crystal & space group & method & remark & E$_f$ [eV/atom] \\
\hline
La$_2$NiPdSb$_2$ & P-6m2 & vdW-DF2 & doubtful: it includes the strain energy of another functional's geometry & -0.88 \\